When GeSi3 (R3m) is calculated with GFN1-xTB (tight binding), the volume is 22.5 Å³/atom.